{"formula": "ZnSb2F8", "sg": "#12", "xc": "r2SCAN", "density [g/cm³]": 4.77, "energy above competing phases [meV/atom]": 27, "cohesive energy [eV/atom]": 3.72}